Calculated properties

Within DFT (r2SCAN), an ordered alloy with beryllium at a site fraction x = 1/8 on the indium sublattice of InP (F-43m) (neutral In7BeP8 cell of symmetry F-43m, in shear on (111) along [11-2], other stresses relaxed) is found to have a Be-P bond length (most elongated bond of this type) under a shear strain of 38.5% of 2.488 Å and a Be-P bond length (most elongated bond of this type) under a shear strain of 39.4% of 2.513 Å.